compound; symmetry; theory; electron effective mass in the ab plane [m_0]; me* along c [m_0]
CePH; P63/mmc, hexagonal; r2SCAN; 5.7; 0.90